DFT results

Calculations on Ba2SiTe5 (Cm, no. 8) with HSE yield a calculated min. direct gap of 0.93 eV, a calculated fundamental gap including spin–orbit effects of 0.74 eV and a calculated lowest direct bandgap including spin-orbit interaction of 0.92 eV.

Calculations on Ba4NiSbO8 (Cmmm, no. 65) with HSE yield a maximum absolute local magnetic moment on Ni (atomic-sphere integration) of 1.13 μB and a maximum absolute local magnetic moment on O (atomic-sphere integration) of 0.12 μB.

With r²SCAN, we obtain for the Sr-Ru-Sn compound Sr3Ru4Sn4 (I-43m, no. 217) a V_zz(Sr) of -11.9 ×10²¹ V/m², an asymmetry parameter of the electric field gradient at Sr of 0.00, a modulus of the strontium nuclear quadrupole coupling e²Qq/h of 87.9 MHz, a Sr NQR frequency ν_NQR (highest line) of 14.7 MHz, a V_zz(Ru) of -2.46 ×10²¹ V/m² and an asymmetry parameter of the electric field gradient at Ru of 0.00.

With r2SCAN+rVV10, we obtain for ThP2O6F2 (P-3m1, no. 164) a hole eff. mass (ab plane) of 2.4 m₀ and a hole mass parallel to the c-axis of 5.3 m₀.